Simulation summary

Task: estimate the MS1 result for P-site As (As_P) in IrPTe (space group Pca2_1) (site fraction 1/8) (remark: doubtful: it includes the strain energy of another functional's geometry).
Answer: substitutional energy 0.2 eV

Q: What does GGA-PBEsol give for Mo-site Cr (Cr_Mo) (next to 4 Mo and 4 Nb) in Nb2WMo4 (space group R3m) (site fraction 1/16)?
A: The substitutional energy is 0.5 eV.